First-principles data

- transfer of one hydrogen atom from adsorbed CH3NCH2 to the Mo/N-terminated β-Mo2N(001) surface to leave adsorbed CH2NCH2: harmonic transition-state theory on r2SCAN+rVV10//rev-vdW-DF2 (remark: the same calculation in rev-vdW-DF2 missed its lab check on barriers) 200 °C forward rate constant, log10(k/s⁻¹) 7.0, 300 °C forward rate constant, log10(k/s⁻¹) 7.9, 400 °C forward rate constant, log10(k/s⁻¹) 8.7, log10 of the reactive uptake coefficient per gas-surface collision at T = 300 °C 0.0
- CH3CH2C(O)CHCHCHC + O → CH3CH2C(O)CHCCHC + OH reaction with all species adsorbed on Ru(0001): harmonic transition-state theory on rev-vdW-DF2 (remark: this method missed its lab check on barriers) log10 of the forward rate coefficient in s⁻¹ per surface site at 200 °C, for unit coverages of the reactants -2.2, log10 of the forward rate coefficient in s⁻¹ per surface site at 300 °C, for unit coverages of the reactants 0.4, log10 of the forward rate coefficient in s⁻¹ per surface site at 400 °C, for unit coverages of the reactants 2.3, lg(k_rev/s⁻¹) at 300 °C, site-normalised, unit coverages 4.1
- dissociation of adsorbed AlBr2 into adsorbed AlBr and Br on Mo(111): harmonic transition-state theory on r2SCAN+rVV10//rev-vdW-DF2 (remark: the same calculation in rev-vdW-DF2 missed its lab check on barriers) 200 °C forward rate constant, log10(k/s⁻¹) 11.2, 300 °C forward rate constant, log10(k/s⁻¹) 11.4, 400 °C forward rate constant, log10(k/s⁻¹) 11.5, lg(k_rev/s⁻¹) at 300 °C, site-normalised, unit coverages 6.3
- reaction Rh(cod)* + O* → Rh(cyclo[CCH2CH2CHCHCH2CH2CH])* + OH* on Rh(211), cod: 1,5-cyclooctadiene: harmonic transition-state theory on rev-vdW-DF2 (remark: this method missed its lab check on barriers) log10 of the forward rate coefficient in s⁻¹ per surface site at 200 °C, for unit coverages of the reactants 0.8, log10 of the forward rate coefficient in s⁻¹ per surface site at 300 °C, for unit coverages of the reactants 2.8, log10 of the forward rate coefficient in s⁻¹ per surface site at 400 °C, for unit coverages of the reactants 4.3, lg(k_rev/s⁻¹) at 300 °C, site-normalised, unit coverages 0.2
- NbF2(a) + H(a) → NbF(a) + HF(a) on NbSi2(10-12) (Si-terminated): harmonic transition-state theory on rev-vdW-DF2 (remark: this method missed its lab check on barriers; the surface itself rearranges; the saddle is only one stage's, and another may be higher; DFT didn't follow the whole path; the saddle is mainly another motion than the bond's breaking) log10 of the forward rate coefficient in s⁻¹ per surface site at 200 °C, for unit coverages of the reactants -2.2, log10 of the forward rate coefficient in s⁻¹ per surface site at 300 °C, for unit coverages of the reactants 0.6, log10 of the forward rate coefficient in s⁻¹ per surface site at 400 °C, for unit coverages of the reactants 2.5
- the reaction cyclo[CH(CH3)CH2CH2CH2CH2]* → cyclo[C(CH3)CH2CH2CH2CH2]* + H* on Ir(211): harmonic transition-state theory on optB88-vdW//rev-vdW-DF2 (remark: the same calculation in rev-vdW-DF2 missed its lab check on barriers) 200 °C forward rate constant, log10(k/s⁻¹) 7.9, 300 °C forward rate constant, log10(k/s⁻¹) 8.6, 400 °C forward rate constant, log10(k/s⁻¹) 9.1, lg(k_rev/s⁻¹) at 300 °C, site-normalised, unit coverages 3.8, log10 of the reactive uptake coefficient per gas-surface collision at T = 300 °C -0.1
- SiF2_ads → SiF_ads + F_ads on silicon-terminated TaSi2(10-12): harmonic transition-state theory on RPBE//rev-vdW-DF2 (remark: the surface itself rearranges) 200 °C forward rate constant, log10(k/s⁻¹) 5.5, 300 °C forward rate constant, log10(k/s⁻¹) 6.6, 400 °C forward rate constant, log10(k/s⁻¹) 7.4, lg(k_rev/s⁻¹) at 300 °C, site-normalised, unit coverages 5.9, log10 of the reactive uptake coefficient per gas-surface collision at T = 300 °C 0.0
- the reaction SiI3* → SiI2* + I* on Si-terminated tetragonal MoSi2(112): harmonic transition-state theory on optB88-vdW//rev-vdW-DF2 (remark: the same calculation in rev-vdW-DF2 missed its lab check on barriers) 200 °C forward rate constant, log10(k/s⁻¹) 9.8, 300 °C forward rate constant, log10(k/s⁻¹) 10.4, 400 °C forward rate constant, log10(k/s⁻¹) 10.8
- formation of Co(CO)3* and NO* from Co(CO)3(NO)* on the Si-terminated (111) face of CoSi2 precoated with silicon at 16.1 at./nm², slab cell with a surface area of 1.12 nm²: harmonic transition-state theory on RPBE//rev-vdW-DF2 (remark: the reactant is unbound in this method, so this means little) 200 °C forward rate constant, log10(k/s⁻¹) 4.1, 300 °C forward rate constant, log10(k/s⁻¹) 5.7, 400 °C forward rate constant, log10(k/s⁻¹) 6.8
- reaction Hdmap* → dmap* + H* on Cu(111), Hdmap: 1-dimethylamino-2-propanol, dmap: 1-dimethylamino-2-propoxide: harmonic transition-state theory on rev-vdW-DF2 (remark: this method missed its lab check on barriers) 200 °C forward rate constant, log10(k/s⁻¹) 3.6, 300 °C forward rate constant, log10(k/s⁻¹) 5.1, 400 °C forward rate constant, log10(k/s⁻¹) 6.2, lg(k_rev/s⁻¹) at 300 °C, site-normalised, unit coverages 3.0, log10 of the reactive uptake coefficient per gas-surface collision at T = 300 °C -5.8
- the reaction SiH3I* → SiH3* + I* on Si-terminated tetragonal WSi2(112): harmonic transition-state theory on rev-vdW-DF2 (remark: this method missed its lab check on barriers) 200 °C forward rate constant, log10(k/s⁻¹) 10.9, 300 °C forward rate constant, log10(k/s⁻¹) 11.1, 400 °C forward rate constant, log10(k/s⁻¹) 11.2, lg(k_rev/s⁻¹) at 300 °C, site-normalised, unit coverages -0.5, log10 of the reactive uptake coefficient per gas-surface collision at T = 300 °C -0.6
- reaction Al(N(CH3)2)2(Me-amd)* → Al(N(CH3)2)(Me-amd)* + N(CH3)2* on Al-terminated RuAl(100), Me-amd: N,N'-dimethylacetamidinate: harmonic transition-state theory on r2SCAN+rVV10//rev-vdW-DF2 (remark: the same calculation in rev-vdW-DF2 missed its lab check on barriers) 200 °C forward rate constant, log10(k/s⁻¹) 2.2, 300 °C forward rate constant, log10(k/s⁻¹) 4.2, 400 °C forward rate constant, log10(k/s⁻¹) 5.6, lg(k_rev/s⁻¹) at 300 °C, site-normalised, unit coverages 8.7, log10 of the reactive uptake coefficient per gas-surface collision at T = 300 °C 0.0
- H loss from CH3C(C)CH* to give CH2C(C)CH* and H* on the N-terminated (10-11) facet of epsilon-TaN: harmonic transition-state theory on r2SCAN+rVV10//rev-vdW-DF2 (remark: the same calculation in rev-vdW-DF2 missed its lab check on barriers) 200 °C forward rate constant, log10(k/s⁻¹) 0.5, 300 °C forward rate constant, log10(k/s⁻¹) 2.5, 400 °C forward rate constant, log10(k/s⁻¹) 3.9, lg(k_rev/s⁻¹) at 300 °C, site-normalised, unit coverages 1.2
- breakdown of the cyclopentadienyl complex Al(N(CH3)2)2(Cp) into Al(N(CH3)2)(Cp) and N(CH3)2 (all adsorbed) on the aluminum/nickel-terminated (110) face of NiAl: harmonic transition-state theory on RPBE//rev-vdW-DF2 200 °C forward rate constant, log10(k/s⁻¹) 8.1, 300 °C forward rate constant, log10(k/s⁻¹) 9.1, 400 °C forward rate constant, log10(k/s⁻¹) 9.7, lg(k_rev/s⁻¹) at 300 °C, site-normalised, unit coverages 7.1, log10 of the reactive uptake coefficient per gas-surface collision at T = 300 °C -9.3
- reaction NH* → H* + N* on Si/Ti-terminated C54-TiSi2(131) (axes a < b < c): harmonic transition-state theory on RPBE//rev-vdW-DF2 200 °C forward rate constant, log10(k/s⁻¹) -3.5, 300 °C forward rate constant, log10(k/s⁻¹) -0.6, 400 °C forward rate constant, log10(k/s⁻¹) 1.5, lg(k_rev/s⁻¹) at 300 °C, site-normalised, unit coverages 1.2